{"compound": "BaAl2GeS6", "space_group": "P1, #1", "system": "at 300 K", "method": "r2SCAN meta-GGA", "cutoff frequency for 50% of the phonon heat transport in 100 nm grains [cm-1]": 50, "cutoff frequency for 90% of the phonon heat transport in 100 nm grains [cm-1]": 228}
{"compound": "MnV3S8", "space_group": "P6_3mc, #186", "system": "at 300 K", "method": "r2SCAN meta-GGA", "cutoff frequency for 50% of the phonon heat transport in 100 nm grains [cm-1]": 58, "cutoff frequency for 90% of the phonon heat transport in 100 nm grains [cm-1]": 109}
{"compound": "TaMnFeSn", "space_group": "F-43m", "system": "at 300 K", "method": "r2SCAN meta-GGA", "cutoff frequency for 50% of the phonon heat transport in 100 nm grains [cm-1]": 83, "cutoff frequency for 90% of the phonon heat transport in 100 nm grains [cm-1]": 137}
{"compound": "M-europium orthotantalate", "system": "at 300 K", "method": "r2SCAN meta-GGA", "cutoff frequency for 50% of the phonon heat transport in 100 nm grains [cm-1]": 84, "cutoff frequency for 90% of the phonon heat transport in 100 nm grains [cm-1]": 364}
{"compound": "cubic KY3F10", "system": "at 300 K", "method": "r2SCAN meta-GGA", "cutoff frequency for 50% of the phonon heat transport in 100 nm grains [cm-1]": 58, "cutoff frequency for 90% of the phonon heat transport in 100 nm grains [cm-1]": 204}
{"compound": "MgCdSn2As4", "space_group": "I-4", "system": "at 300 K", "method": "r2SCAN+rVV10", "cutoff frequency for 50% of the phonon heat transport in 100 nm grains [cm-1]": 44, "cutoff frequency for 90% of the phonon heat transport in 100 nm grains [cm-1]": 105}
{"compound": "PtSnS4", "space_group": "P2/m, #10", "system": "at 300 K", "method": "r2SCAN+rVV10", "cutoff frequency for 50% of the phonon heat transport in 100 nm grains [cm-1]": 86, "cutoff frequency for 90% of the phonon heat transport in 100 nm grains [cm-1]": 140}
{"compound": "neodymium orthoborate", "space_group": "P-1, #2", "system": "at 300 K", "method": "r2SCAN meta-GGA", "cutoff frequency for 50% of the phonon heat transport in 100 nm grains [cm-1]": 66, "cutoff frequency for 90% of the phonon heat transport in 100 nm grains [cm-1]": 189}
{"compound": "Rb3AuSi4", "space_group": "Pmmn, #59", "system": "at 300 K", "method": "r2SCAN meta-GGA", "cutoff frequency for 50% of the phonon heat transport in 100 nm grains [cm-1]": 33, "cutoff frequency for 90% of the phonon heat transport in 100 nm grains [cm-1]": 92}
{"compound": "KNd(SO4)2", "space_group": "P-1, #2", "system": "at 300 K", "method": "r2SCAN meta-GGA", "cutoff frequency for 50% of the phonon heat transport in 100 nm grains [cm-1]": 51, "cutoff frequency for 90% of the phonon heat transport in 100 nm grains [cm-1]": 205}
{"compound": "double perovskite barium magnesium tungstate", "system": "at 600 K", "method": "r2SCAN meta-GGA", "cutoff frequency for 50% of the phonon heat transport in 100 nm grains [cm-1]": 83, "cutoff frequency for 90% of the phonon heat transport in 100 nm grains [cm-1]": 357}
{"compound": "CaGaAlSe4", "space_group": "P4/nbm, #125", "system": "at 300 K", "method": "r2SCAN+rVV10", "cutoff frequency for 50% of the phonon heat transport in 100 nm grains [cm-1]": 60, "cutoff frequency for 90% of the phonon heat transport in 100 nm grains [cm-1]": 192}
{"compound": "Ba2CoNbO6", "space_group": "I4/mmm", "system": "at 300 K", "method": "r2SCAN+U", "cutoff frequency for 50% of the phonon heat transport in 100 nm grains [cm-1]": 126, "cutoff frequency for 90% of the phonon heat transport in 100 nm grains [cm-1]": 282}
{"compound": "Ni2CoTeO6", "space_group": "R3, #146", "system": "at 300 K", "method": "r2SCAN+U", "cutoff frequency for 50% of the phonon heat transport in 100 nm grains [cm-1]": 94, "cutoff frequency for 90% of the phonon heat transport in 100 nm grains [cm-1]": 181}
{"compound": "cobalt monogermanide", "space_group": "Pnma, #62", "system": "at 600 K", "method": "r2SCAN meta-GGA", "cutoff frequency for 50% of the phonon heat transport in 100 nm grains [cm-1]": 113, "cutoff frequency for 90% of the phonon heat transport in 100 nm grains [cm-1]": 220}
{"compound": "PdP3O9", "space_group": "P-1, #2", "system": "at 600 K", "method": "r2SCAN meta-GGA", "cutoff frequency for 50% of the phonon heat transport in 100 nm grains [cm-1]": 70, "cutoff frequency for 90% of the phonon heat transport in 100 nm grains [cm-1]": 451}
{"compound": "MnIn2SeS3", "space_group": "P1, #1", "system": "at 300 K", "method": "r2SCAN+rVV10", "cutoff frequency for 50% of the phonon heat transport in 100 nm grains [cm-1]": 41, "cutoff frequency for 90% of the phonon heat transport in 100 nm grains [cm-1]": 78}
{"compound": "KNaPrNbO5", "space_group": "P4/nmm, #129", "system": "at 300 K", "method": "r2SCAN meta-GGA", "cutoff frequency for 50% of the phonon heat transport in 100 nm grains [cm-1]": 66, "cutoff frequency for 90% of the phonon heat transport in 100 nm grains [cm-1]": 378}
{"compound": "Sr3Ta6Si4O26", "space_group": "P-62m, #189", "system": "at 300 K", "method": "r2SCAN meta-GGA", "cutoff frequency for 50% of the phonon heat transport in 100 nm grains [cm-1]": 148, "cutoff frequency for 90% of the phonon heat transport in 100 nm grains [cm-1]": 658}
{"compound": "calcium metagermanate", "space_group": "C2/c, #15", "system": "at 300 K", "method": "r2SCAN meta-GGA", "cutoff frequency for 50% of the phonon heat transport in 100 nm grains [cm-1]": 89, "cutoff frequency for 90% of the phonon heat transport in 100 nm grains [cm-1]": 275}
{"compound": "CaBiSbO6", "space_group": "P-31c, #163", "system": "at 300 K", "method": "r2SCAN meta-GGA", "cutoff frequency for 50% of the phonon heat transport in 100 nm grains [cm-1]": 81, "cutoff frequency for 90% of the phonon heat transport in 100 nm grains [cm-1]": 223}
{"compound": "ZnMnAlS4", "space_group": "Imma, #74", "system": "at 600 K", "method": "r2SCAN meta-GGA", "cutoff frequency for 50% of the phonon heat transport in 100 nm grains [cm-1]": 71, "cutoff frequency for 90% of the phonon heat transport in 100 nm grains [cm-1]": 188}
{"compound": "Ca3GaAs3", "space_group": "Pnma, #62", "system": "at 300 K", "method": "r2SCAN meta-GGA", "cutoff frequency for 50% of the phonon heat transport in 100 nm grains [cm-1]": 62, "cutoff frequency for 90% of the phonon heat transport in 100 nm grains [cm-1]": 140}
{"compound": "NiMnTi2O6", "space_group": "R3, #146", "system": "at 300 K", "method": "r2SCAN+U", "cutoff frequency for 50% of the phonon heat transport in 100 nm grains [cm-1]": 99, "cutoff frequency for 90% of the phonon heat transport in 100 nm grains [cm-1]": 239}
{"compound": "zinc telluride", "space_group": "P6_422, #181", "system": "at 300 K", "method": "r2SCAN+rVV10", "cutoff frequency for 50% of the phonon heat transport in 100 nm grains [cm-1]": 53, "cutoff frequency for 90% of the phonon heat transport in 100 nm grains [cm-1]": 103}
{"compound": "BiCrSnO6", "space_group": "P4_2nm, #102", "system": "at 300 K", "method": "r2SCAN+U", "cutoff frequency for 50% of the phonon heat transport in 100 nm grains [cm-1]": 92, "cutoff frequency for 90% of the phonon heat transport in 100 nm grains [cm-1]": 232}
{"compound": "silver tungsten sulfide", "space_group": "P-42m, #111", "system": "at 300 K", "method": "r2SCAN+rVV10", "cutoff frequency for 50% of the phonon heat transport in 100 nm grains [cm-1]": 31, "cutoff frequency for 90% of the phonon heat transport in 100 nm grains [cm-1]": 94}
{"compound": "Hg1201", "space_group": "P4/mmm, #123", "system": "at 300 K", "method": "r2SCAN meta-GGA", "cutoff frequency for 50% of the phonon heat transport in 100 nm grains [cm-1]": 77, "cutoff frequency for 90% of the phonon heat transport in 100 nm grains [cm-1]": 281}
{"compound": "CaMgNiF6", "space_group": "P-31c, #163", "system": "at 300 K", "method": "r2SCAN+U", "cutoff frequency for 50% of the phonon heat transport in 100 nm grains [cm-1]": 90, "cutoff frequency for 90% of the phonon heat transport in 100 nm grains [cm-1]": 240}
{"compound": "BaGd2Sc2O7", "space_group": "P4_2/mnm, #136", "system": "at 600 K", "method": "r2SCAN meta-GGA", "cutoff frequency for 50% of the phonon heat transport in 100 nm grains [cm-1]": 54, "cutoff frequency for 90% of the phonon heat transport in 100 nm grains [cm-1]": 309}
{"compound": "CaMgSe2", "space_group": "R-3m, #166", "system": "at 600 K", "method": "r2SCAN meta-GGA", "cutoff frequency for 50% of the phonon heat transport in 100 nm grains [cm-1]": 94, "cutoff frequency for 90% of the phonon heat transport in 100 nm grains [cm-1]": 155}
{"compound": "wurtz-stannite Li2CdSiS4", "system": "at 600 K", "method": "r2SCAN meta-GGA", "cutoff frequency for 50% of the phonon heat transport in 100 nm grains [cm-1]": 42, "cutoff frequency for 90% of the phonon heat transport in 100 nm grains [cm-1]": 143}